Computed values

Crystal	Symmetry	Case	Theory	Remark	Result
platinum palladium nickel silicide (PtPd3Ni2Si3)	Amm2, #38	-	PET-OMat-S (machine-learned potential)	-	mean atomic volume 13.4 Å³/atom
MoTa2Se3Te3	P3m1	on the lattice of MoPt2Se3Te3	DFT-HSE06	-	D(E) averaged from about 0.2 eV below to about 0.2 eV above E_F 0.455 states/eV per atom
Al5P2As3	I-4m2	at 4 GPa	DFT-HSE06	-	theoretical lowest direct bandgap 2.198 eV; median photon energy hν for optical transitions 5.717 eV
intermetallic CuFe6Ni7	P4/mmm, #123	P = 1.5 GPa	DFT-r2SCAN	-	D(E) averaged from about 0.4 eV below to about 0.4 eV above E_F 0.649 states/eV per atom; degree of spin polarisation around E_F -57.77 %; largest atomic spin magnetic moment 2.924 Bohr magnetons
Sc3InO	Pm-3m	+1% uniaxial strain along [111]	DFT-r2SCAN	-	mean atomic volume 17.6 Å³/atom
In2AsPS6	Pmmm, #47	-	AM05	doubtful: it includes the strain energy of another functional's geometry	ΔH_f -0.12 eV per atom
MgTiCdGa	Pmmm	-0.5% biaxial strain in the (010) plane	vdW-DF2	-	reflectivity at 589 nm 52.65 %; n at 589 nm 3.873; k (589 nm) 2.996; n at 193 nm 0.389; k (193 nm) 2.126
lithium vanadium selenide (LiVSe2)	R3m, #160	(0001)-plane biaxial strain: +0.75%	DFT-PBEsol	-	theoretical lowest direct bandgap 0.762 eV